tetragonal K2SnCl6 (P4/mnc, #128), ε_[001] = -3%, uniaxial
functional: PBE0@PBE
theoretical smallest direct gap: 4.707 eV